A (110) film of Rh4Pt5 (about 12 Å thick ({100} on the underlying cubic axes), with Ni for the outermost Pt) was studied in r²SCAN (remark: doubtful), where its WF equals 4.7 eV. the NaPdTl2F6 (100) surface (space group I4/mmm) (5.9 Å film) was studied in r2SCAN+SOC, where its WF equals 5.4 eV. The (101) surface of Hf4IrAs (space group P4/mcc) (8.4 Å film) was studied in r2SCAN+rVV10 (remark: doubtful: the differences between the cells may be largely numerical noise or rounding), where its WF equals 3.9 eV. The (10-10) surface of LaScNiP2 (space group P63mc) (10.4 Å film) was studied in PBEsol, where its WF equals 3.2 eV. Within mBEEF, the Mg2LaInSi (100) surface (space group I4mm) (8.8 Å film) is found to have a WF of 3.7 eV. Within HSE06, a (100) film of YMnSiN (about 7 Å thick (on the ordered crystal's own axes), with Fe for the outermost Mn) (remark: doubtful) is found to have a WF of 3.6 eV. Within r²SCAN, a (110)-oriented film of Sc2PtPd (about 9 Å thick, with Ni for the outermost Pd) is found to have a WF of 3.6 eV. Within HSE03, the Sc6Rh5Ge (001) surface (space group Immm) (6.8 Å film) is found to have a WF of 3.9 eV. Within optPBE-vdW, the PtPd5 (100) surface (space group C2/m) (4.5 Å film) is found to have a WF of 5.5 eV. A (111)-oriented film of VPd3 (about 11 Å thick) was studied in PBEsol, where its WF equals 5.0 eV. Within HSE06, the (100) surface of Ir2Pt (space group I4/mmm) (8.2 Å film) is found to have a WF of 5.2 eV. Within PBEsol, the (001) surface of Mg4PdBi (space group C2/c) (10.5 Å film) is found to have a WF of 3.7 eV.